Computed values

| Compound | Space group | Functional | Unit-cell edge length a [angstrom] | Lattice parameter b [angstrom] | Length of lattice vector c [angstrom] |
|---|---|---|---|---|---|
| V5YK2O15 | Cmmm | PBE+U | 9.880 | 14.69 | 3.777 |